Task: estimate the DFT (r2SCAN) result for Ge₃LaNi in I4mm, No. 107.
Answer: density 7.36 g/cm³, E_compound − E_competing phases 12 meV/atom, atomisation energy per atom 4.67 eV atom⁻¹ and electronic DOS g(EF) 0.22 per eV per atom

Q: What does hybrid DFT (HSE06) give for Mg₃N₄W in Pmn2₁, No. 31?
A: The calculated VBM–CBM gap is 4.88 eV.

Q: What does G0W0@r2SCAN, before the exciton give for ClGaTe in Pnnm, No. 58?
A: The calculated fundamental gap from G0W0 without electron–hole interaction is 3.40 eV.

Task: estimate the DFT (r2SCAN) result for B₂S₆Sr₃ in C2/c, No. 15.
Answer: magnetic moment 0.00 Bohr magnetons per atom

Q: What does DD-r2SCANH with spin-orbit coupling give for Ag₃PSe₄ in Pmn2₁, No. 31?
A: The calculated VBM–CBM gap is 1.53 eV.

Task: estimate the DFT (r2SCAN) result for Ti3MnB4 in Pm.
Answer: largest atomic magnetic moment 2.41 Bohr magnetons, magnetisation μ0M 0.00 T, Fermi-level spin polarization magnitude 0.00 % and FM stabilisation energy against the most favourable competing order -44 meV per magnetic atom

Task: estimate the r2SCAN+rVV10 result for tin(II) tetrachloroaluminate in C2/c, No. 15.
Answer: modulus of elasticity in shear 5 GPa and Young's modulus 14 GPa

Task: estimate the DFT (r2SCAN) result for F₇Li₄Sc in P-1, No. 2.
Answer: bulk modulus K 32 GPa

Q: What does DFT (r2SCAN) give for AlGeLiS₄(121) surface in I-4, No. 82 (remark: may be polar)?
A: The surface energy per unit area is 0.56 J/m2.

Q: What does r2SCAN+rVV10 give for AsOYZn in P4/nmm, No. 129?
A: The magnetic moment is 0.00 Bohr magnetons per atom.

Q: What does DFT (r2SCAN) give for Hf2Ni3Ga5 in Cmc21?
A: The modulus of elasticity in shear is 64 GPa and the Young's modulus is 168 GPa.

Task: estimate the hybrid DFT (HSE06) result for orthorhombic potassium rhodanide.
Answer: calculated VBM–CBM gap 5.25 eV

Q: What does DFT (r2SCAN) give for protactinium nitride in Fm-3m, No. 225?
A: The formation energy from the elements is -1.78 eV atom⁻¹.

Q: What does DFT (r2SCAN) give for Co₂RhS₄ in Imma, No. 74?
A: The largest atomic magnetic moment is 2.07 Bohr magnetons, the magnetisation μ0M is 0.00 T and the FM stabilisation energy against the most favourable competing order is -107 meV per magnetic atom.

Task: estimate the hybrid DFT (HSE06) result for AlGaO₈P₂ in P3₁21, No. 152.
Answer: calculated minimum direct band gap 7.20 eV

Task: estimate the hybrid DFT (HSE06) result for Al₂GeMgN₄ in Pmn2₁, No. 31.
Answer: calculated VBM–CBM gap 4.87 eV